DFT results

When the reaction O-Ta(NMe2)4* + O3 → O-Ta(NMe2)3(NMeCH2-OOOH)* (oxidant's insertion; following O-H* + Ta(NMe2)5 → O-Ta(NMe2)4* + HNMe2; the grafted Ta is bonded to one O of the surface) on α-cristobalite SiO2(101) surface with a single-silanol density of 4.9 nm⁻² (1.63 nm² simulation cell) is calculated with rev-vdW-DF2//r2SCAN+rVV10 (remark: not checked against measurements; a higher saddle may lie on the way; a spin crossing wasn't calculated; its electronic state is in doubt; one determinant describes ozone poorly), the ETS relative to separated reactants is -1.01 eV and the Eb,rev from an intermediate state is 1.25 eV.